[vdW-DF-cx] Zn₂SrK₂Se₂S₂ [Cm, No. 8] (remark: doubtful: it includes the strain energy of another functional's geometry): energy of mixing ΔE_mix (reference states: K₂SrZn₂S₄ and K₂SrZn₂Se₄, both in space group C2/m) = 4.871 meV/atom
[r2SCAN] Zn₂SrK₂Se₃S [Cm, No. 8] (remark: doubtful: the cell and its end members may not have kept one structure): energy of mixing ΔE_mix (reference states: K₂SrZn₂S₄ and K₂SrZn₂Se₄, both in space group C2/m) = 8.408 meV/atom